At the GGA-PBEsol level, Sc2SbBi (P63/mmc) shows a near-Fermi-level density of states (DOS, window half-width ≈ 0.2 eV) of 0.239 states/eV per atom, a G_VRH of 35.40 GPa, a Young's modulus (Voigt–Reuss–Hill average) of 90.51 GPa, an elastic stiffness coefficient c11 of 98.58 GPa, an elastic stiffness coefficient c12 of 46.35 GPa and an elastic stiffness coefficient c13 of 54.75 GPa.